Calculated properties

Within r2SCAN meta-GGA, La4Ru2Ag5 (space group P2/m) is found to have a principal component of the electric field gradient at the ruthenium site of -6.75 ×10²¹ V/m², a η of the EFG at Ru of 0.13, an absolute value of eQV_zz/h at the ruthenium nucleus of 75.1 MHz and a highest ν_NQR(Ru) of 22.5 MHz.